crystal & space group & case & theory & remark & result \\
\hline
NaLaZr2O6 & Imm2 & neutral Na-on-La antisite, 40-atom cell, from the pure elements & PBE & doubtful: it includes the strain energy of another functional's geometry & formation energy 7.80 eV \\
LiBiI4 & Imma & - & PET-MAD-S 1.6+D3(BJ) (machine-learned potential) & - & bulk modulus 14 GPa \\